{"formula": "bare TiN(100) surface relative to an amorphous Si3N4 surface with NH2 and NH densities of 4.3 and 4.3 nm⁻²", "case": "initial uptake of tricarbonyl(2,3-dimethylbutadiene)ruthenium after the inhibitor bis(dimethylamino)dimethylsilane (100 Pa; a full layer wherever it stays), precursor partial pressure 10 Pa", "xc": "transition-state theory on optB88-vdW//r²SCAN+rVV10 (no better than guessing on published processes)", "remark": "r2SCAN+rVV10 missed its lab check on sticking probabilities; first steps on ideal surfaces, not a film's selectivity; one patch of a glass that a learned potential made; the slab has a lower form; this approach missed its lab check on selectivity; uptake on TiN(100) is rough", "lg of the uptake rate on TiN(100) relative to that on Si3N4, at 150 °C": -5.5, "lg of the uptake rate on TiN(100) relative to that on Si3N4, at 250 °C": -5.0, "lg of the uptake rate on TiN(100) relative to that on Si3N4, at 350 °C": 10.6}